Calculated properties

| Compound | System | Method | Remark | Activation energy of the reaction from the adsorbed state, from the local Arrhenius slope at 250 °C [eV] | log10[k(250 °C)/s⁻¹] for the adsorbed precursor state reacting | lg(k_rev/s⁻¹), T = 250 °C | log10 of the reactive sticking coefficient at 250 °C |
|---|---|---|---|---|---|---|---|
| a-SiO2 (4.1 OH/nm²) | reaction [C4H10O3P]* + Ru(tmm)(CO)3 → [C4H10O3P]Ru(tmm)(CO)2* + CO (Ru(tmm)(CO)3 = tricarbonyl(trimethylenemethane)ruthenium) at a full inhibitor layer of butylphosphonic acid (bound by BuPO3H2 + OH* → PC4H10O3* + H2O; 3.4 per nm²), cell footprint 1.45 nm², gas pressure set to 10 Pa | transition-state theory on optB88-vdW//r2SCAN+rVV10 | not checked against measurements; an unconfirmed saddle; one patch of a glass that a learned potential made; the slab has a lower form; with estimated vibrations | 1.68 | -4.2 | 7.3 | -14.6 |